[vdW-DF-C09] Hg4ZnTe5 in R-3m, no. 166: near-Fermi-level density of states (DOS, window half-width ≈ 0.2 eV) = 0.489 states/eV per atom
[PBEsol] InYSe2 in C2/c, no. 15, in the InBiSe2 lattice: near-Fermi-level density of states (DOS, window half-width ≈ 0.2 eV) = 0.582 states/eV per atom
[r2SCAN] Ni7Si in Fm-3m, +2.4% uniaxial strain along [111], other dimensions held: near-Fermi-level density of states (DOS, window half-width ≈ 0.2 eV) = 0.900 states/eV per atom, spin polarization near the Fermi level = -59.77 %, highest spin magnetic moment among all atomic sites = 0.809 μB
[HSE06] In2Se in Fmm2, no. 42, external pressure of 6 GPa: near-Fermi-level density of states (DOS, window half-width ≈ 0.2 eV) = 0.245 states/eV per atom, average Fermi velocity = 12.69 10⁵ m/s
[r2SCAN] Hf2TaB6 in P6/mmm, no. 191: near-Fermi-level density of states (DOS, window half-width ≈ 0.2 eV) = 0.182 states/eV per atom, Voigt–Reuss–Hill shear modulus = 235.3 GPa, Hill-averaged Young's modulus = 551.3 GPa, C11 = 621.4 GPa, C12 = 89.16 GPa, C13 = 164.6 GPa
[mBEEF] Hf6SnBi2 in P-62m, no. 189: near-Fermi-level density of states (DOS, window half-width ≈ 0.2 eV) = 0.419 states/eV per atom
[r2SCAN] Ga2B2As3Sb in P3m1, no. 156, (10-10)-plane biaxial strain: +2%, cell clamped out of plane: near-Fermi-level density of states (DOS, window half-width ≈ 0.2 eV) = 0.155 states/eV per atom, strain energy = 9.549 meV/atom, half-trace of the in-plane stress tensor (compression negative) = 3.862 GPa
[HSE06] ZrCu2Si in P6_3/mmc, no. 194: near-Fermi-level density of states (DOS, window half-width ≈ 0.2 eV) = 0.099 states/eV per atom
[HSE06] Sc2Ni4SiGeC2 in Amm2, no. 38 (remark: doubtful: the average over energy may be far from the value at the Fermi level itself, and can even change the other way): near-Fermi-level density of states (DOS, window half-width ≈ 0.2 eV) = 0.455 states/eV per atom
[vdW-DF] ZnCu3S4 in P-43m: near-Fermi-level density of states (DOS, window half-width ≈ 0.2 eV) = 0.823 states/eV per atom
[r2SCAN+D3(BJ)] VTiNbS6 in R3, no. 146: near-Fermi-level density of states (DOS, window half-width ≈ 0.2 eV) = 0.392 states/eV per atom, spin polarization near the Fermi level = 58.29 %, highest spin magnetic moment among all atomic sites = 1.375 μB
[WC] HfSb in P63/mmc: near-Fermi-level density of states (DOS, window half-width ≈ 0.2 eV) = 0.374 states/eV per atom
[LDA] PbHgTe2 in P4/mmm, no. 123: near-Fermi-level density of states (DOS, window half-width ≈ 0.2 eV) = 0.574 states/eV per atom
[HSE06] V3Cr3Sb2 in R32, no. 155, external pressure of 20 GPa (remark: doubtful: the run may have ended in a false, metastable or unconverged electronic or spin state): near-Fermi-level density of states (DOS, window half-width ≈ 0.2 eV) = 0.431 states/eV per atom
[LDA] Fe3CoPdMn in P3m1, no. 156, external pressure of 5 GPa: near-Fermi-level density of states (DOS, window half-width ≈ 0.2 eV) = 1.397 states/eV per atom, spin polarization near the Fermi level = -15.62 %, highest spin magnetic moment among all atomic sites = 2.927 μB
[HSE06] MnSi in Pm-3m, no. 221: near-Fermi-level density of states (DOS, window half-width ≈ 0.2 eV) = 0.669 states/eV per atom, average Fermi velocity = 6.009 10⁵ m/s
[OFR2] La2CuSn6 in Amm2, no. 38, +3% (001) biaxial strain: near-Fermi-level density of states (DOS, window half-width ≈ 0.2 eV) = 0.328 states/eV per atom
[WC] YRu in Pm-3m, no. 221, uniaxial [111] strain of -1.5%: near-Fermi-level density of states (DOS, window half-width ≈ 0.2 eV) = 0.876 states/eV per atom, average Fermi velocity = 5.473 10⁵ m/s, strain energy = 1.497 meV/atom, uniaxial stress (tension positive) = -1.879 GPa
[PBEsol] Ti2NiAl3 in Cmmm, no. 65, in the Ti2PtAl3 lattice: near-Fermi-level density of states (DOS, window half-width ≈ 0.2 eV) = 0.799 states/eV per atom
[SOGGA] TiTaRe4 in F-43m, on the lattice of TiTaCr4: near-Fermi-level density of states (DOS, window half-width ≈ 0.2 eV) = 0.864 states/eV per atom
[vdW-DF] Ti5Ni3 in Im-3m: near-Fermi-level density of states (DOS, window half-width ≈ 0.2 eV) = 1.647 states/eV per atom
[LDA (VWN)] KHgBr3 in Pm-3m, on the lattice of TlHgBr3: near-Fermi-level density of states (DOS, window half-width ≈ 0.2 eV) = 0.181 states/eV per atom
[vdW-DF-C09] Rb2Al2PbSn in P4mm, no. 99, strained +4.5% in shear between [110] and [001] (remark: doubtful): near-Fermi-level density of states (DOS, window half-width ≈ 0.2 eV) = 0.180 states/eV per atom
[SCAN] CuSi2 in Fm-3m, no. 225: near-Fermi-level density of states (DOS, window half-width ≈ 0.2 eV) = 0.349 states/eV per atom, average Fermi velocity = 11.07 10⁵ m/s
[LDA] Fe5Co4Pt in P4/mmm: near-Fermi-level density of states (DOS, window half-width ≈ 0.2 eV) = 0.839 states/eV per atom, spin polarization near the Fermi level = -59.18 %, highest spin magnetic moment among all atomic sites = 2.800 μB
[WC] MoCr4Al in F-43m, no. 216: near-Fermi-level density of states (DOS, window half-width ≈ 0.2 eV) = 0.620 states/eV per atom
[rMS-RPBEl] CoAl3 in P6_3/mmc, no. 194, uniaxial strain ∥ [0001]: +2.25%, transverse dimensions constant: near-Fermi-level density of states (DOS, window half-width ≈ 0.2 eV) = 0.226 states/eV per atom, strain energy = 5.875 meV/atom, uniaxial stress (tension positive) = 5.887 GPa
[r2SCAN+SOC] LiScTaCoCu2Al3 in Pm, no. 6, (001)-plane biaxial strain: +1.6%, cell clamped out of plane: near-Fermi-level density of states (DOS, window half-width ≈ 0.2 eV) = 0.665 states/eV per atom
[r2SCAN-L] Nb3W2Mo4 in P-3m1, no. 164 (remark: doubtful): near-Fermi-level density of states (DOS, window half-width ≈ 0.2 eV) = 0.543 states/eV per atom
[r2SCAN+rVV10] SnVMoS6 in P3m1: near-Fermi-level density of states (DOS, window half-width ≈ 0.2 eV) = 0.289 states/eV per atom, spin polarization near the Fermi level = 52.08 %, highest spin magnetic moment among all atomic sites = 1.289 μB
[PBEsol+SOC] Mn5Au3 in P4/mmm (remark: not the ground state): near-Fermi-level density of states (DOS, window half-width ≈ 0.2 eV) = 0.729 states/eV per atom, highest spin magnetic moment among all atomic sites = 3.710 μB, highest atom-resolved orbital moment m_L in absolute value = 0.032 μB
[BLYP] Ag2CuSiTe4 in I-42m, no. 121: near-Fermi-level density of states (DOS, window half-width ≈ 0.2 eV) = 0.517 states/eV per atom